When P4Se3 (Pnma) is calculated with r2SCAN+D3, the lattice energy (E_latt) is 105.8 kJ mol⁻¹ and the lattice energy E_latt excluding the dispersion term is 32.9 kJ mol⁻¹.